tetragonal Li2PrGaS4 (space group I-42m), carriers: electrons
functional: PBEsol, with HSE06's band energies
best-axis electron mobility from a full-matrix-element calculation: 10 cm²/(V s)
in-plane (basal) mobility of electrons in a uniaxial crystal: 10 cm²/(V s)
mobility of electrons along the unique axis c of a uniaxial crystal: 8 cm²/(V s)
product of the electron mobility and the 3/2 power of the relative DOS effective mass: 42 cm²/(V s)
electron momentum relaxation time: 5 fs
n-type Seebeck coefficient magnitude predicted by that model for 10¹⁸ carriers/cm³: 580 μV/K

trigonal Ca3Mg2Cu2As4 (space group P-3m1), carriers: electrons
functional: PBEsol, with HSE06's band energies
best-axis electron mobility from a full-matrix-element calculation: 150 cm²/(V s)
in-plane (basal) mobility of electrons in a uniaxial crystal: 150 cm²/(V s)
mobility of electrons along the unique axis c of a uniaxial crystal: 27 cm²/(V s)
product of the electron mobility and the 3/2 power of the relative DOS effective mass: 220 cm²/(V s)
electron momentum relaxation time: 27 fs
n-type Seebeck coefficient magnitude predicted by that model for 10¹⁸ carriers/cm³: 500 μV/K

WSe2 (space group R3m), carriers: electrons
functional: PBEsol, with HSE06's band energies
best-axis electron mobility from a full-matrix-element calculation: 1600 cm²/(V s)
μ_e ⊥ c: 1300 cm²/(V s)
mobility of electrons along the unique axis c of a uniaxial crystal: 1600 cm²/(V s)
product of the electron mobility and the 3/2 power of the relative DOS effective mass: 1200 cm²/(V s)
electron momentum relaxation time: 320 fs
n-type Seebeck coefficient magnitude predicted by that model for 10¹⁸ carriers/cm³: 420 μV/K

hexagonal GaTe (space group P63/mmc), carriers: electrons
functional: PBEsol, with HSE06's band energies
best-axis electron mobility from a full-matrix-element calculation: 300 cm²/(V s)
in-plane (basal) mobility of electrons in a uniaxial crystal: 290 cm²/(V s)
mobility of electrons along the unique axis c of a uniaxial crystal: 300 cm²/(V s)
product of the electron mobility and the 3/2 power of the relative DOS effective mass: 140 cm²/(V s)
electron momentum relaxation time: 47 fs
n-type Seebeck coefficient magnitude predicted by that model for 10¹⁸ carriers/cm³: 380 μV/K

tetragonal CuAlTe2 (copper aluminium ditelluride) (space group P-4m2), carriers: electrons
functional: PBEsol, with HSE06's band energies
best-axis electron mobility from a full-matrix-element calculation: 870 cm²/(V s)
in-plane (basal) mobility of electrons in a uniaxial crystal: 840 cm²/(V s)
mobility of electrons along the unique axis c of a uniaxial crystal: 870 cm²/(V s)
product of the electron mobility and the 3/2 power of the relative DOS effective mass: 250 cm²/(V s)
electron momentum relaxation time: 120 fs
n-type Seebeck coefficient magnitude predicted by that model for 10¹⁸ carriers/cm³: 350 μV/K

rhombohedral NaSbTe2 (space group R-3m), carriers: electrons
functional: PBEsol, with HSE06's band energies
best-axis electron mobility from a full-matrix-element calculation: 560 cm²/(V s)
in-plane (basal) mobility of electrons in a uniaxial crystal: 560 cm²/(V s)
mobility of electrons along the unique axis c of a uniaxial crystal: 110 cm²/(V s)
n-type weighted mobility: 51 cm²/(V s)
electron momentum relaxation time: 42 fs
n-type Seebeck coefficient magnitude predicted by that model for 10¹⁸ carriers/cm³: 290 μV/K

CsRhTe2 (space group R-3m), carriers: electrons
functional: PBEsol, with HSE06's band energies
best-axis electron mobility from a full-matrix-element calculation: 1300 cm²/(V s)
in-plane (basal) mobility of electrons in a uniaxial crystal: 1300 cm²/(V s)
mobility of electrons along the unique axis c of a uniaxial crystal: 200 cm²/(V s)
n-type weighted mobility: 850 cm²/(V s)
electron momentum relaxation time: 140 fs
n-type Seebeck coefficient magnitude predicted by that model for 10¹⁸ carriers/cm³: 400 μV/K

orthorhombic NaSiB3 (space group Pnma), carriers: electrons
functional: PBEsol, with HSE06's band energies
best-axis electron mobility from a full-matrix-element calculation: 130 cm²/(V s)
product of the electron mobility and the 3/2 power of the relative DOS effective mass: 180 cm²/(V s)
electron momentum relaxation time: 32 fs
n-type Seebeck coefficient magnitude predicted by that model for 10¹⁸ carriers/cm³: 480 μV/K
acoustic phonon contribution to electron resistivity (to the nearest 5%): 10 %
DOS effective mass m*_d of electrons with HSE06 band energies: 1.55 m0

rhombohedral InS (indium(II) sulfide) (space group R3m), carriers: electrons
functional: PBEsol, with HSE06's band energies
best-axis electron mobility from a full-matrix-element calculation: 930 cm²/(V s)
μ_e ⊥ c: 690 cm²/(V s)
mobility of electrons along the unique axis c of a uniaxial crystal: 930 cm²/(V s)
product of the electron mobility and the 3/2 power of the relative DOS effective mass: 59 cm²/(V s)
electron momentum relaxation time: 84 fs
n-type Seebeck coefficient magnitude predicted by that model for 10¹⁸ carriers/cm³: 230 μV/K

rhombohedral K2Ge2O3 (space group R-3m), carriers: both
functional: PBEsol, with HSE06's band energies
best-axis electron mobility from a full-matrix-element calculation: 79 cm²/(V s)
in-plane (basal) mobility of electrons in a uniaxial crystal: 79 cm²/(V s)
mobility of electrons along the unique axis c of a uniaxial crystal: 50 cm²/(V s)
product of the electron mobility and the 3/2 power of the relative DOS effective mass: 23 cm²/(V s)
electron momentum relaxation time: 21 fs
n-type Seebeck coefficient magnitude predicted by that model for 10¹⁸ carriers/cm³: 380 μV/K

CaBiSbO6 (space group P312), carriers: electrons
functional: PBEsol, with HSE06's band energies
best-axis electron mobility from a full-matrix-element calculation: 96 cm²/(V s)
in-plane (basal) mobility of electrons in a uniaxial crystal: 96 cm²/(V s)
mobility of electrons along the unique axis c of a uniaxial crystal: 58 cm²/(V s)
product of the electron mobility and the 3/2 power of the relative DOS effective mass: 25 cm²/(V s)
electron momentum relaxation time: 22 fs
n-type Seebeck coefficient magnitude predicted by that model for 10¹⁸ carriers/cm³: 340 μV/K

Cu2Al2Te3Se (space group Fmm2), carriers: electrons
functional: PBEsol, with HSE06's band energies
best-axis electron mobility from a full-matrix-element calculation: 950 cm²/(V s)
product of the electron mobility and the 3/2 power of the relative DOS effective mass: 120 cm²/(V s)
electron momentum relaxation time: 120 fs
n-type Seebeck coefficient magnitude predicted by that model for 10¹⁸ carriers/cm³: 290 μV/K
acoustic phonon contribution to electron resistivity (to the nearest 5%): 15 %
DOS effective mass m*_d of electrons with HSE06 band energies: 0.28 m0

rock-salt BaO (space group Fm-3m), carriers: electrons
functional: PBEsol, with HSE06's band energies
best-axis electron mobility from a full-matrix-element calculation: 45 cm²/(V s)
product of the electron mobility and the 3/2 power of the relative DOS effective mass: 56 cm²/(V s)
electron momentum relaxation time: 13 fs
n-type Seebeck coefficient magnitude predicted by that model for 10¹⁸ carriers/cm³: 460 μV/K
acoustic phonon contribution to electron resistivity (to the nearest 5%): 5 %
DOS effective mass m*_d of electrons with HSE06 band energies: 1.16 m0

SnSi (space group F-43m), carriers: electrons
functional: PBEsol, with HSE06's band energies
best-axis electron mobility from a full-matrix-element calculation: 820 cm²/(V s)
product of the electron mobility and the 3/2 power of the relative DOS effective mass: 950 cm²/(V s)
electron momentum relaxation time: 97 fs
n-type Seebeck coefficient magnitude predicted by that model for 10¹⁸ carriers/cm³: 440 μV/K
acoustic phonon contribution to electron resistivity (to the nearest 5%): 75 %
DOS effective mass m*_d of electrons with HSE06 band energies: 1.10 m0

rhombohedral LiHoS2 (space group R-3m), carriers: electrons
functional: PBEsol, with HSE06's band energies
best-axis electron mobility from a full-matrix-element calculation: 91 cm²/(V s)
in-plane (basal) mobility of electrons in a uniaxial crystal: 91 cm²/(V s)
μ_n (∥ c): 72 cm²/(V s)
product of the electron mobility and the 3/2 power of the relative DOS effective mass: 98 cm²/(V s)
electron momentum relaxation time: 21 fs
n-type Seebeck coefficient magnitude predicted by that model for 10¹⁸ carriers/cm³: 460 μV/K

trigonal BaMgZnP2 (space group P3m1), carriers: electrons
functional: PBEsol, with HSE06's band energies
best-axis electron mobility from a full-matrix-element calculation: 97 cm²/(V s)
in-plane (basal) mobility of electrons in a uniaxial crystal: 97 cm²/(V s)
mobility of electrons along the unique axis c of a uniaxial crystal: 30 cm²/(V s)
product of the electron mobility and the 3/2 power of the relative DOS effective mass: 110 cm²/(V s)
electron momentum relaxation time: 17 fs
n-type Seebeck coefficient magnitude predicted by that model for 10¹⁸ carriers/cm³: 490 μV/K

KHoS2 (space group R-3m), carriers: electrons
functional: PBEsol, with HSE06's band energies
best-axis electron mobility from a full-matrix-element calculation: 51 cm²/(V s)
in-plane (basal) mobility of electrons in a uniaxial crystal: 51 cm²/(V s)
μ_n (∥ c): 37 cm²/(V s)
product of the electron mobility and the 3/2 power of the relative DOS effective mass: 71 cm²/(V s)
electron momentum relaxation time: 14 fs
n-type Seebeck coefficient magnitude predicted by that model for 10¹⁸ carriers/cm³: 490 μV/K

orthorhombic ZnSb2 (space group Pna21), carriers: electrons
functional: PBEsol, with HSE06's band energies
remark: not converged
best-axis electron mobility from a full-matrix-element calculation: 480 cm²/(V s)
product of the electron mobility and the 3/2 power of the relative DOS effective mass: 340 cm²/(V s)
electron momentum relaxation time: 75 fs

cubic Be3P2 (triberyllium diphosphide) (space group P213), carriers: electrons
functional: PBEsol, with HSE06's band energies
best-axis electron mobility from a full-matrix-element calculation: 21 cm²/(V s)
product of the electron mobility and the 3/2 power of the relative DOS effective mass: 280 cm²/(V s)
electron momentum relaxation time: 9 fs
n-type Seebeck coefficient magnitude predicted by that model for 10¹⁸ carriers/cm³: 650 μV/K
acoustic phonon contribution to electron resistivity (to the nearest 5%): 20 %
DOS effective mass m*_d of electrons with HSE06 band energies: 5.60 m0

cubic Sc4C3 (space group I-43d), carriers: electrons
functional: PBEsol, with HSE06's band energies
best-axis electron mobility from a full-matrix-element calculation: 250 cm²/(V s)
product of the electron mobility and the 3/2 power of the relative DOS effective mass: 270 cm²/(V s)
electron momentum relaxation time: 55 fs
n-type Seebeck coefficient magnitude predicted by that model for 10¹⁸ carriers/cm³: 440 μV/K
acoustic phonon contribution to electron resistivity (to the nearest 5%): 5 %
DOS effective mass m*_d of electrons with HSE06 band energies: 1.05 m0

monoclinic BeP2 (beryllium diphosphide) (space group P21), carriers: electrons
functional: PBEsol, with HSE06's band energies
best-axis electron mobility from a full-matrix-element calculation: 950 cm²/(V s)
product of the electron mobility and the 3/2 power of the relative DOS effective mass: 450 cm²/(V s)
electron momentum relaxation time: 160 fs
n-type Seebeck coefficient magnitude predicted by that model for 10¹⁸ carriers/cm³: 410 μV/K
acoustic phonon contribution to electron resistivity (to the nearest 5%): 15 %
DOS effective mass m*_d of electrons with HSE06 band energies: 0.87 m0

InAl3O6 (space group R3), carriers: electrons
functional: PBEsol, with HSE06's band energies
best-axis electron mobility from a full-matrix-element calculation: 210 cm²/(V s)
in-plane (basal) mobility of electrons in a uniaxial crystal: 210 cm²/(V s)
mobility of electrons along the unique axis c of a uniaxial crystal: 180 cm²/(V s)
product of the electron mobility and the 3/2 power of the relative DOS effective mass: 47 cm²/(V s)
electron momentum relaxation time: 44 fs
n-type Seebeck coefficient magnitude predicted by that model for 10¹⁸ carriers/cm³: 320 μV/K

cubic Th3As4 (space group I-43d), carriers: electrons
functional: PBEsol, with HSE06's band energies
best-axis electron mobility from a full-matrix-element calculation: 540 cm²/(V s)
product of the electron mobility and the 3/2 power of the relative DOS effective mass: 180 cm²/(V s)
electron momentum relaxation time: 99 fs
n-type Seebeck coefficient magnitude predicted by that model for 10¹⁸ carriers/cm³: 370 μV/K
acoustic phonon contribution to electron resistivity (to the nearest 5%): 5 %
DOS effective mass m*_d of electrons with HSE06 band energies: 0.49 m0

cubic Ba2CuBi (space group Fm-3m), carriers: electrons
functional: PBEsol, with HSE06's band energies
best-axis electron mobility from a full-matrix-element calculation: 680 cm²/(V s)
product of the electron mobility and the 3/2 power of the relative DOS effective mass: 610 cm²/(V s)
electron momentum relaxation time: 66 fs
n-type Seebeck coefficient magnitude predicted by that model for 10¹⁸ carriers/cm³: 460 μV/K
acoustic phonon contribution to electron resistivity (to the nearest 5%): 0.00 %
DOS effective mass m*_d of electrons with HSE06 band energies: 0.94 m0